{"compound": "SrWF₆", "space_group": "P1̄, no. 2", "method": "r2SCAN+U", "sizes of spin moments (with spin-orbit coupling, W) [μB]": 0.90}
{"compound": "Ni₃Al (trinickel aluminide)", "space_group": "Pmmn, no. 59", "method": "r2SCAN", "formation energy [eV per atom]": -0.4, "experiment": "Ni3Al (Cu3Au type, Pm-3m): formation enthalpy = -37.6 kcal/mol"}